diffusion of the Si self-interstitial along the Σ5 (210)[001] symmetric tilt grain boundary in fluorite NiSi2
functional: r²SCAN
remark: not checked against measurements; the defect's lowest form includes an antisite, and might come apart
lowest-direction migration energy relative to bulk: -0.57 eV
migration barrier in the easiest direction minus the bulk's, plus the segregation energy: -4.45 eV

quartz (SiO2) in P3221, Ge incorporated on the Si sublattice complexed with Ga incorporated on the Si sublattice (Ge_Si–Ga_Si), charge -1, atom: Ge with 4 O at 1.70 to 1.76 Å, part of the defect
functional: PBEsol ΔSCF on r2SCAN geometries
remark: such values missed their lab check
Ge 2p binding energy minus that of germanium substituting for silicon in charge state 0: -1.30 eV

the reaction Ti(NH)Br* + H* → Ti(NH)* + HBr* on N/Ti-terminated TiN(100)
functional: harmonic transition-state theory on r2SCAN+rVV10//rev-vdW-DF2
remark: the same calculation in rev-vdW-DF2 missed its lab check on barriers; freeing the products takes more than this barrier; only an estimate, as no saddle converged; a reactant or product has no intact minimum
log10 k_fwd (s⁻¹ per site, unit coverages) at 200 °C: -20.0
log10 k_fwd (s⁻¹ per site, unit coverages) at 300 °C: -14.0
log10 k_fwd (s⁻¹ per site, unit coverages) at 400 °C: -9.8

Si(111):H (1 H per top Si), etch step (*Si)3Si• + CH3F(g) → (*Si)3SiF + CH3(g) (the dangling bond taking F from CH3F), periodic slab with a lateral area of 1.15 nm²
functional: transition-state theory on HSE06-D3(BJ)//r2SCAN+rVV10
remark: this method missed its lab check on barriers; semilocal DFT tends to lower or remove radicals' barriers
log₁₀ of the barrier-crossing rate (s⁻¹ per free site) from the gas phase at 25 °C and 1 Torr: -9.6
log₁₀ of the barrier-crossing rate (s⁻¹ per free site) from the gas phase at 250 °C and 1 Torr: -3.6
log₁₀ of the barrier-crossing rate (s⁻¹ per free site) from the gas phase at 600 °C and 1 Torr: -0.1
log10 of the rate constant in s⁻¹ for reaction from the adsorbed state at 25 °C: -2.4

amorphous InGaZnO4 of low density (5.24 g/cm³), O atom (bonded to 1 In, 1 Ga and 1 Zn; 3.56 Å from the defect) at an O vacancy (charge +2; the missing O was bonded to 1 In and 3 Zn; nearest metals In at 2.2 Å, Zn at 2.3 Å, Zn at 2.4 Å, Zn at 2.5 Å and Ga at 3.6 Å)
functional: r²SCAN
remark: not checked against measurements; a learned potential made the glass; includes a lasting rearrangement of the glass; without the cell's charged background, about 0.2 eV higher per unit of positive charge; with the core hole its sign may differ
O 1s binding energy shift without final-state effects, relative to the O average in the defect-free film: -0.46 eV
defect-induced initial-state shift in the O 1s binding energy of the same atom: 0.15 eV

antipolar o-Hf0.5Zr0.5O2 (100) film (Pbca, freestanding, 6 cation layers thick), indexing basis (a, b, c) = (10.0, 5.2, 5.1) Å, interleaved Hf and Zr planes, 1×2 surface mesh, both faces bare
functional: r2SCAN+rVV10
remark: not checked against measurements
tensile surface stress along the 5.06 Å in-plane lattice vector (compression negative): -2.40 N/m
surface stress component perpendicular to the 5.06 Å axis (positive in tension): 0.69 N/m
absolute shear surface stress along the 5.06 Å lattice vector: 0.01 N/m

Ca-doped BaZrO3 perovskite (4 Ca replacing Ba per 8 f.u.), single quasirandom supercell, fully relaxed at zero pressure, Pm phase, pseudocubic lattice parameters a ≤ b ≤ c
functional: LDA
remark: not checked against measurements; the perovskite cell's tilts and polarity may come from its cation order; the cell is polar, so this may be a frozen ferroelectric's response; includes local shifts around the defects
ionic dipole moment per unit volume from formal charges: 8.5 μC cm⁻²

OH-terminated m-HfO2(-111) (terminal OH: 2.3 nm⁻², bridging OH: 2.3 nm⁻²), surface Hf atom (bonded to 7 O, and to F of the adsorbate; 1.9 Å below the adsorbate-free surface's top heavy atom) beside reacted ClF3 (split into ClF2 (on Hf) and F (on Hf)), surface coverage 0.76 nm⁻²
functional: r2SCAN ΔSCF on r2SCAN+rVV10 geometries
remark: its lab check passed, but had no case like this; other products may be lower; less sure for a transition metal in a compound
binding energy offset of the hafnium 4f7/2 photoemission peak from the substrate's own peak: 0.61 eV
ΔBE_initial(Hf 4f7/2) vs. substrate peak: 0.56 eV
final-state contribution to the Hf 4f7/2 core-level shift relative to the substrate peak: 0.05 eV